Computed values

compound  symmetry  method  remark  result
TiRuRhGe  F-43m, no. 216  HSE12  doubtful: the cell is unstable against strain in DFT  second-order elastic constant C11 -175.7 GPa; second-order elastic constant C12 456.5 GPa; second-order elastic constant C44 94.02 GPa
RbZnSb  F-43m, no. 216  DFT-PBEsol  doubtful: the cell is unstable against strain in DFT  second-order elastic constant C11 74.90 GPa; second-order elastic constant C12 8.52 GPa; second-order elastic constant C44 -9.03 GPa
Ca2LaC2  R-3m, no. 166  rVV10  doubtful: the cell is unstable against strain in DFT  second-order elastic constant C11 7.08 GPa; second-order elastic constant C12 99.91 GPa; second-order elastic constant C13 18.88 GPa; second-order elastic constant C33 26.58 GPa; second-order elastic constant C44 2.97 GPa
La3Pb2Ga  P-3m1, no. 164  DFT-HSE06  doubtful: the cell is unstable against strain in DFT  second-order elastic constant C11 49.62 GPa; second-order elastic constant C12 54.77 GPa; second-order elastic constant C13 53.06 GPa; second-order elastic constant C33 40.19 GPa; second-order elastic constant C44 -13.51 GPa
Fr2NaGaF6  Fm-3m  PET-MAD-S 1.6 (machine-learned potential)  -  second-order elastic constant C11 21.13 GPa; second-order elastic constant C12 47.20 GPa; second-order elastic constant C44 16.17 GPa
Pd2Ni3In3  P-62m, no. 189  PET-OMat-S (machine-learned potential)  doubtful: the cell is unstable against strain in DFT  second-order elastic constant C11 104.3 GPa; second-order elastic constant C12 156.2 GPa; second-order elastic constant C13 97.06 GPa; second-order elastic constant C33 122.2 GPa; second-order elastic constant C44 45.27 GPa
CdHfN2  R-3m, no. 166  DFT-PBEsol  doubtful: the cell is unstable against strain in DFT  second-order elastic constant C11 274.8 GPa; second-order elastic constant C12 76.00 GPa; second-order elastic constant C13 86.74 GPa; second-order elastic constant C33 461.5 GPa; second-order elastic constant C44 -5.17 GPa
La3O4Cl  P4/mmm  DFT-PBEsol  doubtful: the cell is unstable against strain in DFT  second-order elastic constant C11 148.8 GPa; second-order elastic constant C12 48.14 GPa; second-order elastic constant C13 18.62 GPa; second-order elastic constant C33 68.95 GPa; second-order elastic constant C44 -8.84 GPa
NbSi4C5  P3m1  DFT-PBEsol  doubtful: the cell is unstable against strain in DFT  second-order elastic constant C11 417.9 GPa; second-order elastic constant C12 115.3 GPa; second-order elastic constant C13 98.26 GPa; second-order elastic constant C33 446.8 GPa; second-order elastic constant C44 -267.3 GPa
LiKO  R3m  DFT-PBEsol  -  second-order elastic constant C11 82.91 GPa; second-order elastic constant C12 22.56 GPa; second-order elastic constant C13 15.31 GPa; second-order elastic constant C33 89.32 GPa; second-order elastic constant C44 0.42 GPa
VFe2Cu  I-4m2  MACE-MPA-0 (machine-learned potential)  -  second-order elastic constant C11 138.5 GPa; second-order elastic constant C12 152.6 GPa; second-order elastic constant C13 110.8 GPa; second-order elastic constant C33 160.5 GPa; second-order elastic constant C44 85.94 GPa
Ta2TiWC3  R3m, no. 160  PET-OMat-S (machine-learned potential)  -  second-order elastic constant C11 438.4 GPa; second-order elastic constant C12 150.3 GPa; second-order elastic constant C13 187.6 GPa; second-order elastic constant C33 416.9 GPa; second-order elastic constant C44 -11.33 GPa
In3TaS4  I-43m, no. 217  DFT (LDA)  -  second-order elastic constant C11 64.02 GPa; second-order elastic constant C12 14.17 GPa; second-order elastic constant C44 -1.53 GPa
AuVO3  R-3, no. 148  DFT-PBEsol  doubtful: the cell is unstable against strain in DFT  second-order elastic constant C11 195.8 GPa; second-order elastic constant C12 137.8 GPa; second-order elastic constant C13 95.08 GPa; second-order elastic constant C33 151.8 GPa; second-order elastic constant C44 -29.70 GPa
BaCaTiSe4  P4/nbm, no. 125  SevenNet-0 (machine-learned potential)  doubtful: the cell is unstable against strain in DFT  second-order elastic constant C11 28.59 GPa; second-order elastic constant C12 8.14 GPa; second-order elastic constant C13 10.03 GPa; second-order elastic constant C33 47.44 GPa; second-order elastic constant C44 -132.8 GPa
HfVZn  P4/nmm, no. 129  DFT-PBEsol  doubtful: the cell is unstable against strain in DFT  second-order elastic constant C11 145.6 GPa; second-order elastic constant C12 166.5 GPa; second-order elastic constant C13 104.2 GPa; second-order elastic constant C33 245.3 GPa; second-order elastic constant C44 69.22 GPa